Computed values

| Crystal | Space group | Theory | Result |
|---|---|---|---|
| VZr$_4$Ca$_7$O$_{16}$ | Cm | r²SCAN | density 4.35 g/cm³; energy above competing phases 52 meV/atom; cohesive energy 6.49 eV/atom |
| In$_7$MnMg$_8$F$_{40}$ | C2 | r²SCAN | density 4.16 g/cm³; energy above competing phases 26 meV/atom; cohesive energy 4.45 eV/atom |
| Pd$_2$CaSi$_2$ | I4/mmm | r²SCAN | density 5.92 g/cm³; energy above competing phases -47 meV/atom; cohesive energy 4.74 eV/atom; states at Fermi level 0.51 per eV per atom |
| WNb$_7$Ba$_8$O$_{28}$ | P1 | r²SCAN | density 4.42 g/cm³; energy above competing phases 130 meV/atom; cohesive energy 6.39 eV/atom |